DFT results

1. Mo2 Ru3 W1 (space group No. 187): PBEsol+DMFT largest persistent d-electron local moment in the paramagnet 0.108 Bohr magnetons, largest instantaneous d-shell magnetic moment 1.775 Bohr magnetons
2. Se2 Sr1 (space group No. 15), neutral Sr interstitial, 24-atom cell, Se-rich: PET-OMAD-S+D3(BJ) (machine-learned potential) energy of formation 2.9 eV
3. TiMo3, (010) film, about 9 Å thick ({110} on the underlying cubic axes), with Ta for the outermost Ti: GGA-PBEsol calculated band gap E_g 0.0 eV
4. Pd1 Rh2 Se4 (space group No. 141), neutral Pd monovacancy, 28-atom cell: OFR2 density of electronic states g(E) within roughly 0.4 eV on either side of the Fermi level 0.577 states/eV per atom